DFT results

According to detailed balance with unit sticking on optB88-vdW//rev-vdW-DF2, Ru(chd)(CO)3 adsorbed on Ru(10-11) (chd: 1,3-cyclohexadiene) (remark: the same calculation in rev-vdW-DF2 missed its lab check on binding energies; some starts fell apart, so it may be short-lived) has a log10(k_d/s⁻¹) for desorption at 200 °C of -25.4, a log10(k_d/s⁻¹) for desorption at 300 °C of -17.5 and a log10(k_d/s⁻¹) for desorption at 400 °C of -12.0.
According to PBEsol, Rh_3 on TiN(111) whose next N layer is fully replaced by O (no chemical reaction with the support) (remark: the same calculation in r2SCAN+rVV10 missed its lab check; rests on an intact structure that is metastable against reacting with the surface; an idealized termination) has an energy of the heaped or upright form less the flat-lying form of 0.92 eV.
According to r2SCAN+rVV10, the reaction O-H* + O-SiH2(NEt2)* → (O)2SiH2* + HNEt2 (later ligand exchange; following O-H* + SiH2(NEt2)2 → O-SiH2(NEt2)* + HNEt2; the grafted Si is bonded to one O of the surface) on amorphous SiO2 with an areal OH density of 4.1 groups/nm² (lateral cell area of 1.45 nm²) (remark: one patch of a glass that a learned potential made) has an E_ZPE(TS) − E_ZPE(initial state) of 0.02 eV.
At the r2SCAN-D4//ωB97X-D3(BJ) level, the gas-phase dissociative electron attachment e⁻ + Al(acac)2 → Al(acac)⁻ + acac (acac: acetylacetonato) (remark: not checked against measurements) shows a 0 K thermochemical threshold energy of 4.30 eV.
According to scalar-relativistic MP2, an isolated neutral Ca–Cs atom pair (lowest-lying state found, unrestricted orbitals) (remark: unlike r2SCAN's) has a number of unpaired electrons (n_α − n_β) at r = 1 Å of 1.
According to ωB97M-V/SMD//B3LYP-D4, the third transition state in the aqueous cleavage of the Zr-N bond of ZrF3-NHZr(OH)3 (a cluster model of the oxidised surface of a nitride of Zr) by H2O2 (keeping its O-O bond) (3 further explicit waters, etchant at 1 mol/L, a path on which the metal first binds the new group; at this point: Zr-O forms and Zr-N breaks) has a bond order (Wiberg) of the Zr–N linkage to the departing fragment of 0.05, a q_IAO(central Zr) of 1.89 e and a charge of the departing N atom in the intrinsic atomic orbital basis of -0.97 e.
According to ωB97M-V/SMD//B3LYP-D4, the second transition state in the aqueous oxidation of the Si-H bond of SiH2(GeH3)-H (a cluster model of SiGe) by H2O2 (3 further explicit waters, etchant at 1 mol/L, multistep oxidation; at this point: H-O forms, Si-H breaks and O-O breaks) has a bond order (Wiberg) of the Si–H linkage to the departing fragment of 0.70, a q_IAO(central Si) of 0.71 e and a charge of the departing H atom in the intrinsic atomic orbital basis of -0.14 e.
At the HSE06-D3(BJ)//r2SCAN+rVV10 level, the reaction Al (adatom) + Ga (top layer) → Al (top layer) + Ga (adatom) (an adatom's exchange into the top layer) on bare GaSb(110) surface (lateral cell area of 1.58 nm²) (remark: not checked against measurements; its electronic state is in doubt) shows an activation energy barrier (E_a) of 0.77 eV and a reverse activation energy from an intermediate of 1.15 eV.
At the HISS level, interstitial Mo in 4H-SiC (space group P63mc) (net spin 1 μB at charge +1 and 0 μB at charge 0) (remark: this method missed its lab check) shows a (+/0) CTL above the VBM of 2.35 eV and a (+/0) CTL below the CBM of 1.33 eV.
At the a collision-limit estimate on ωB97M-V//PBE0-D3(BJ) with Lindemann falloff level, the gas-phase reaction RuCl2(CO)3 → RuCl2(CO)2 + CO (remark: not checked against measurements) shows a log10 of the upper limit to the rate constant in s⁻¹ at 300 °C in 100 Pa of N2 of 4.4.
According to r2SCAN, lanthanum-doped Hf0.5Zr0.5O2 in the polar Pca2_1 phase, La on 18.8% of cation sites with compensating V_O on 4.69% of O sites (unstressed, disorder represented by a single Hf13Zr13La6O61 quasirandom cell) (remark: not checked against measurements; the polar phase is strongly distorted) has an a lattice parameter of 5.315 Å, a cell parameter b of 5.154 Å and a lattice parameter c of 5.215 Å.
At the r2SCAN+rVV10 level, baddeleyite-type (P21/c) Hf0.5Zr0.5O2 with Si substituting 6.25% of the cations and uncompensated vacancies on 1.56% of the O sites (unstressed, disorder represented by a single Hf15Zr15Si2O63 quasirandom cell) shows a lattice parameter β of the monoclinic cell of 99.5 degrees and a volume per cation of 34.40 Å^3.
At the LDA level, rutile TiO2 with 2 Ga_Ti and 2 Li_i per 8-f.u. cell (lowest in energy of the configurations sampled, zero-stress C2 structure, undistorted rutile axes a ≤ b, monodomain at 0 K with strain held fixed) (remark: the same calculation in r2SCAN+rVV10 missed its lab check; functionals give different forms of the rutile cell; undoped rutile TiO2 comes out much too soft) shows a large-signal permittivity along c over ±1 MV/cm of 68.7, an induced dipole moment per unit volume at 1 MV/cm along +c or −c, whichever is dielectrically stiffer of 5.81 μC/cm2, an electrostatic energy density stored under a c-axis field of 1 MV/cm in the stiffer sense of 2.87 J/cm³, a field-induced polarization at 1 MV/cm along c (softer field polarity) of 6.19 μC/cm2 and a stored energy density at 1 MV/cm along c (softer field polarity) of 3.12 J/cm³.
At the r2SCAN+rVV10 level, a single W adatom on S-covered Cu(111) (θ_S = 0.25 ML) (remark: the added element's arrangement is assumed) shows a nearest-neighbour distance to S at the preferred adsorption site of 2.24 Å, a height above the topmost atom of the clean surface at the most stable adsorption site of 0.22 Å, a Bader partial charge at the energetically preferred site of 1.43 e and an unsigned Hirshfeld spin moment of the adatom in its ground-state adsorption site of 0.00 μ_B.
According to harmonic transition-state theory on rev-vdW-DF2, CH3CH(ads) → CH3C(ads) + H(ads) on the Rh(111) surface (remark: this method missed its lab check on barriers) has a log10 of the forward rate coefficient in s⁻¹ at 200 °C of 13.0, a log10 of the forward rate coefficient in s⁻¹ at 300 °C of 13.1, a log10 of the forward rate coefficient in s⁻¹ at 400 °C of 13.1 and a log10 of the backward rate constant in site⁻¹ s⁻¹ at 300 °C and unit coverages of 5.7.
At the optB88-vdW//rev-vdW-DF2 level, the reaction SiH2Cl* → SiH2* + Cl* on Si-terminated Mo5Si3(110) (remark: not checked against measurements) shows a ΔE_rxn (species adsorbed separately) of -0.15 eV.
At the r2SCAN on r2SCAN+rVV10 geometries level, a surface O atom (bonded to H and Hf, and to Ru of the adsorbate; accepting an H bond from O; 0.1 Å above the adsorbate-free surface's top heavy atom) beside intact adsorbed RuO4 on hydroxylated monoclinic HfO2 (-111) facet with 2.3 terminal OH and 2.3 μ-OH groups per nm² (adsorbate coverage of 0.76 per nm²) shows a Bader charge on O in the ground state of -1.26 e and a q_Bader(O) with the core hole (hole charge included) of -0.84 e.
According to ωB97M-V/SMD//B3LYP-D4 with 12 explicit outer waters plus a DLPNO-CCSD(T) correction found without them, the aqueous equilibrium [SiO2F2]²⁻ + HF + H2O ⇌ [SiF3(OH)3]²⁻ (remark: not checked against measurements, and ωB97M-V/SMD's mean absolute error on binding constants is 1.8 log units) has a base-10 logarithm of the equilibrium constant at 25 °C of 3.0.
At the r2SCAN level, monoclinic (P21/c) ZrO2 with Ta on 6.25% of the cation sites and N on 3.12% of the anion sites (stress-free, one quasi-random Zr30Ta2O62N2 cell) (remark: not checked against measurements) shows a shortest edge length of the pseudo-cubic unit cell of 5.146 Å, a second-longest pseudocubic lattice parameter of 5.205 Å and a longest edge of the pseudocubic cell of 5.336 Å.
According to r2SCAN ΔSCF, a Ga atom (with a share of the trapped electrons; neighbours O at 1.84, 1.89 and 1.92 Å; nearest metal In at 2.62 Å; 3.68 Å from the defect) at interstitial H (charge -1; as a hydroxyl; nearest metals Ga at 2.4 Å, Zn at 2.5 Å, In at 2.5 Å, Zn at 3.0 Å and In at 3.0 Å) in amorphous InGaZnO4 of low density (4.75 g/cm³) (remark: not checked against measurements; a learned potential made the glass; it may ionize in a larger cell; metals trap two of the electrons, and in HSE06 such forms are almost never as stable as charge +1; without the cell's charged background, about 0.2 eV higher per unit of positive charge) has a ΔE_B(Ga 2p) with respect to the pristine-film Ga average of -0.95 eV.
According to HSE06-D3(BJ)//r2SCAN+rVV10, the etch step (*Si)2(*SiH)GeH + F2(g) → (*Si)(*SiH)GeHF + *SiF (F2 breaking the Ge-Si back bond; Ge in place of the reacting Si atom) on Si(100) 2×1 with both atoms of every dimer bearing one H (A = 1.18 nm² per surface cell) (remark: not checked against measurements) has a reaction energy with the separated reactants as the zero of energy of -5.83 eV.
According to r2SCAN+rVV10, a free-standing (101) film of 5 cation layers cut from tetragonal (P42/nmc) Hf0.5Zr0.5O2 (indexed on a 3.6 × 3.6 × 5.2 Å cell, Hf and Zr in alternate planes, 1×2 cell, bare) (remark: not checked against measurements; the k-mesh can miss a band edge) has an electron affinity χ referenced to the bulk CBM on the side with the higher vacuum level of 2.78 eV and a χ (bulk CBM, lower-E_vac side) of 2.74 eV.
According to HSE06, an interstitial H atom in tungstenite (tungsten(IV) sulfide) (space group P6_3/mmc, #194) (2H polytype, at the measured lattice, charge -1, Cs symmetry, local vibrational mode: the highest of 4, mainly a stretch of S-H) (remark: rough, as the stretch pulls hard on its neighbours) has a harmonic wavenumber of 1691 1/cm.
According to PBE0-D3(BJ)/SMD//B3LYP-D4 with no outer waters and a literature proton hydration energy, the aqueous half-reaction [MnCl3(H2O)3] + e⁻ ⇌ [MnCl3(H2O)2]⁻ + H2O (remark: the same calculation in ωB97M-V/SMD missed its lab check; the method's mean absolute error on like measurements is 0.38 V) has a standard-state reduction potential referenced to SHE of 1.22 V.